| Compound | Space group | System | Theory | Remark | Result |
|---|---|---|---|---|---|
| IrSn | P-3m1 | - | optB88-vdW | - | D(E) averaged from about 0.4 eV below to about 0.4 eV above E_F 0.441 states/eV per atom |
| tetragonal Be12Mo | I4/mmm, no. 139 | neutral molybdenum-site vacancy (VMo), 52-atom cell | HISS | - | D(E) averaged from about 0.4 eV below to about 0.4 eV above E_F 0.128 states/eV per atom |
| L10 PtMn | - | - | r2SCAN | doubtful: the run may have ended in a false, metastable or unconverged electronic or spin state | D(E) averaged from about 0.4 eV below to about 0.4 eV above E_F 0.344 states/eV per atom |
| tetragonal Y2Ir4CuP3 | P-4m2, no. 115 | neutral phosphorus-site vacancy (VP) (4-fold site), 40-atom cell | PBEsol | - | D(E) averaged from about 0.4 eV below to about 0.4 eV above E_F 0.378 states/eV per atom |
| hexagonal Hf3B2Bi | P63/mmc, no. 194 | neutral hafnium-site vacancy (VHf) (6-fold site), 36-atom cell | PBEsol | - | D(E) averaged from about 0.4 eV below to about 0.4 eV above E_F 0.472 states/eV per atom |
| W | Pm-3n | Cd substituting for W (14-fold site), 1 in 32 | HSE06 | - | D(E) averaged from about 0.4 eV below to about 0.4 eV above E_F 0.326 states/eV per atom |
| TaFe4In | F-43m | neutral In vacancy, 24-atom cell | HSE06 | - | D(E) averaged from about 0.4 eV below to about 0.4 eV above E_F 0.478 states/eV per atom; spin polarization ratio near the Fermi energy -39.61 %; total spin moment m_s of the cell 36.96 Bohr magnetons; max. atomic spin moment m_s 2.920 Bohr magnetons |
| cubic Co3Al | Fm-3m, no. 225 | iridium on the cobalt site (IrCo) (next to 4 Al and 4 Co), 1 in 24 | SOGGA | - | D(E) averaged from about 0.4 eV below to about 0.4 eV above E_F 1.195 states/eV per atom; spin polarization ratio near the Fermi energy -65.24 %; total spin moment m_s of the cell 32.18 Bohr magnetons; max. atomic spin moment m_s 1.734 Bohr magnetons |
| cubic RhPtSi | F-43m, no. 216 | - | HSE06 | - | D(E) averaged from about 0.4 eV below to about 0.4 eV above E_F 0.254 states/eV per atom |
| tetragonal CaLa5 | P4/mmm, no. 123 | - | PBEsol | - | D(E) averaged from about 0.4 eV below to about 0.4 eV above E_F 1.521 states/eV per atom |
| monoclinic NbW3S3Se5 | Pm, no. 6 | - | rev-vdW-DF2 | - | D(E) averaged from about 0.4 eV below to about 0.4 eV above E_F 0.266 states/eV per atom |
| Zr6FeBi2 | P31m | - | OFR2 | - | D(E) averaged from about 0.4 eV below to about 0.4 eV above E_F 0.984 states/eV per atom |